Crystal	Case	Method	Remark	Density of atomic contacts across the interface between film-side O and electrode-side Ir [per nm²]	d$_{min}$(O_film–Ir_electrode) [Å]	avg. contact length, film O to electrode Ir [Å]	Density of atomic contacts across the interface between film-side Zr and electrode-side O [per nm²]	d$_{min}$(Zr_film–O_electrode) [Å]	avg. contact length, film Zr to electrode O [Å]
polar Pca2_1 Hf$_{0.5}$Zr$_{0.5}$O$_2$(001) slab between the O faces of two IrO$_2$(100) electrodes shorted together	8 cation planes thick, ordered alloy, rutile IrO2 strained to fit the film, abrupt single-domain model, polarization counted from cubic fluorite, with 1/2 O removed for each outermost cation at its top interface, polarized away from the top interface, at the interface that the polarization points away from	r2SCAN+rVV10	not checked against measurements; the film reconstructed here	5.0	1.97	2.02	6.3	2.05	2.31